WO3 (space group Pm-3m), neutral O vacancy, 32-atom cell; PBE; average outward movement of the atoms coordinating the defect site: 0.106 Å; maximum host-atom displacement: 0.106 Å
ordered Si0.5Ge0.5O2 (space group I41md, no. 109); r2SCAN; mean atomic volume: 8.6 Å³ per atom
C2Ti3W (space group Ima2, no. 46), neutral titanium-on-tungsten antisite defect, 24-atom cell; r2SCAN; average DOS within approximately ±0.4 eV of the Fermi level: 0.593 states/eV per atom
ordered Mg0.5Zn0.5S0.5Se0.5 (space group P3m1, no. 156), (11-20) face, 6.0 Å film; PBE0@PBE; ionisation energy: 7.17 eV
Au10RbSr (space group P6/mmm, no. 191); LDA; theoretical E_gap: 0.00 eV
CeZr3O8 (space group Pm-3m); PBE (remark: doubtful: it includes the strain energy of another functional's geometry); enthalpy of mixing ΔH_mix from the Fm-3m end members CeO2 and ZrO2: 34.05 meV/atom
nickel diarsenide (space group C2/c, no. 15), (0 0 1) face, 10.5 Å film; PBEsol; surface formation energy: 1.19 J/m^2
Ta2Nb3N5 (space group P-6m2), C substituting for N (next to 3 Nb and 3 Ta), 20% C; PBE; average DOS within approximately ±0.4 eV of the Fermi level: 0.290 states/eV per atom
ordered YScAl0.5In0.5N3 (space group Cm, no. 8); PBEsol; mean atomic volume: 12.0 Å³ per atom
ordered Hf0.75Zr0.25Se1.25S0.75, sheet; r2SCAN; CBM depth below vacuum: 5.13 eV
cadmium germanium nitride (space group P3m1, no. 156), (11-20) face, 6.6 Å film; PW91; CBM depth below vacuum: 4.81 eV
BaSrTi2O6 (space group R3m), Bi substituting for Ti (site 2 of 2), 1 in 8; r2SCAN+rVV10 (remark: doubtful); net spin magnetisation per cell: 0.481 μB; maximum local spin moment: 0.065 μB